Computed values

r2SCAN+rVV10 on rescaled r2SCAN geometries run on hexagonal Pd2Si [P-62m], neutral V_Si, the lowest of the inequivalent Si sites, removed Si referred to the pure element (remark: not checked against measurements) finished: ΔEf = 2.52 eV